Computed values

Compound & Space group & Case & Method & Remark & Result \\
\hline
tetragonal Cs$_2$TiClBr$_5$ & I4mm, #107 & - & r²SCAN & doubtful & effective mass of electrons 2.34 m₀ \\
Ta3B2 & P4/mbm & Se substituting for B, 1 in 12 & HSE & - & density of states within about 0.4 eV of the Fermi energy 0.198 states/eV per atom \\
monoclinic Co$_3$PtPd$_2$ & C2/m, #12 & (100) surface, 5.5 Å thick & r²SCAN & - & net magnetic moment μ 1.20 μB per atom \\
beta-MgMoO$_4$ & - & Sn atom occupying a Mo lattice site (site 2 of 2), 1 out of 4 & LDA+U & - & total spin moment m$_s$ of the cell 2 μB; highest spin magnetic moment among all atomic sites 0.624 μB \\
ScGeTe4 & Cmc21 & sheet, 2 layers & r2SCAN+rVV10 & - & cleavage energy E$_{cl}$ 0.40 J m-2 \\
Ca4AuZn & P4/mmm & (110) surface, 10.3 Å film & r²SCAN & - & surface energy per unit area 0.62 J m-2 \\
triclinic InGa$_7$As$_2$Sb$_6$ & P1, #1 & neutral Ga monovacancy (site 1 of 7), cell size N$_{atoms}$ = 32 & HSE & - & calculated largest energy gap near the Fermi level 0.295 eV; calculated energy separation between the highest filled and lowest empty states 0.000 eV \\
rhombohedral Al$_6$C$_3$N$_2$ & R$\bar{3}$m, #166 & Fe atom occupying an Al lattice site (next to 3 C), 1 out of 24 & optPBE-vdW & doubtful & substitutional energy 2.37 eV \\
tetragonal MnFe$_6$PtNi$_2$ & P4mm, #99 & - & HSE & - & heat of formation -0.14 eV per atom \\
orthorhombic TiNb$_2$Ru$_6$Al$_3$ & Immm, #71 & - & GGA-PBEsol & - & lowest optical phonon frequency at Γ (imaginary shown as negative) 135.5 cm^-1 \\
Ta2PdC & R-3m & neutral Ta vacancy, 28-atom cell, from the pure elements & r2SCAN+SOC & doubtful: it includes the strain energy of another functional's geometry & E$_{form}$ 3.04 eV \\
trigonal Pb$_2$CdSeTe$_2$ & P3m1, #156 & (11$\bar{2}$0) surface, 10.9 Å thick & GGA-PBEsol & - & surface energy per unit area 0.35 J m-2 \\
orthorhombic TaVMo & Imma, #74 & - & GGA-PBEsol & - & compression modulus 234 GPa \\
trigonal BaSn$_2$Te$_3$ & P$\bar{3}$m1, #164 & (11$\bar{2}$0) surface, 9.2 Å thick & HSE & - & E$_{vac}$ − E$_{CBM}$ 2.66 eV \\
tetragonal BaSr$_2$Ca$_3$ & P4/mmm, #123 & Y atom occupying a Sr lattice site, 1 out of 8 & HSE & - & density of states within about 0.4 eV of the Fermi energy 1.246 states/eV per atom \\
tetragonal Nb$_4$N$_3$ & - & Zn atom occupying a Nb lattice site (5-fold site), 1 out of 20 & optB88-vdW & - & density of states within about 0.4 eV of the Fermi energy 0.409 states/eV per atom \\
orthorhombic WMo$_2$Si$_6$ & Fmmm, #69 & (001) surface, 20.3 Å thick & r²SCAN & - & density of states within about 0.2 eV of the Fermi energy 0.238 states/eV per atom \\
monoclinic HfTa$_5$W$_6$ & C2/m, #12 & neutral W monovacancy (14-fold site), cell size N$_{atoms}$ = 24 & r²SCAN & - & average nearest-neighbor outward relaxation at the defect site -0.018 Å; max. displacement of host atoms 0.144 Å \\
1T-TaS$_2$ & P$\bar{3}$m1, #164 & - & TASK & - & density of states within about 0.4 eV of the Fermi energy 0.436 states/eV per atom \\
SrTl & - & slab cut parallel to the (110) plane, approx. thickness 8 Å, Mg instead of the outermost Sr & HSE & - & calculated band-gap energy 0.00 eV \\
Pb3Sn2SeTe4 & I4/mmm & (110) surface, 6.3 Å film & HISS & doubtful: it includes the strain energy of another functional's geometry & surface energy per unit area 0.11 J m-2 \\
tetragonal Zr$_3$Fe$_2$Cu & P4/mmm, #123 & (101) surface, 8.9 Å thick & GGA-PBEsol & - & calculated band-gap energy 0.00 eV \\
monoclinic NiBi$_2$F$_8$ & C2/m, #12 & - & r2SCAN+rVV10 & not the ground state & average volume per atom 12.6 Å^3/atom \\
HfNi2B2 & I4/mmm & (100) surface, 10.2 Å film & r²SCAN & - & WF 4.48 eV \\
MgIn9Ga2 & P4/mmm & Tl substituting for Ga, 1 in 4 & r2SCAN+D3(BJ) & - & substitutional energy -0.07 eV \\
monoclinic Pb$_3$SnS$_4$ & C2/m, #12 & (010) surface, 4.1 Å thick & r²SCAN & - & surface energy per unit area 0.17 J m-2 \\
double perovskite Ca2FeOsO6 & P21/c & Ta substituting for Os, 1 in 4 & GGA-PBEsol & doubtful & a-axis length 5.342 Å; b 5.520 Å; lattice constant c 9.306 Å; average distance from the dopant site to its 6 nearest neighbors 1.976 Å; ΔV$_{atom}$/V$_{atom}$ 0.955 % \\
monoclinic Ba$_2$VS$_4$ & P2$_1$/m, #11 & - & GGA-PBEsol & - & heat of formation -1.64 eV per atom \\
tetragonal CrMn$_2$Si & P4/mmm, #123 & (110) surface, 3.9 Å thick & r²SCAN & doubtful & density of states within about 0.2 eV of the Fermi energy 0.670 states/eV per atom; spin polarisation of the electronic states near the Fermi level -27.41 %; highest spin magnetic moment among all atomic sites 3.273 μB \\
monoclinic AgSn$_2$As$_3$ & Cc, #9 & Al atom occupying a Sn lattice site (site 2 of 2), 1 out of 12 & r²SCAN & - & substitutional energy -0.67 eV \\
hexagonal TiCoSi & P$\bar{6}$2m, #189 & - & rev-vdW-DF2 & doubtful: the average over energy may be far from the value at the Fermi level itself, and can even change the other way & density of states within about 0.4 eV of the Fermi energy 0.726 states/eV per atom \\
cubic Cs$_2$RbAlCl$_6$ & Fm$\bar{3}$m, #225 & neutral native Cl interstitial, cell size N$_{atoms}$ = 30 & N12 & - & calculated largest energy gap near the Fermi level 3.808 eV; calculated energy separation between the highest filled and lowest empty states 0.717 eV \\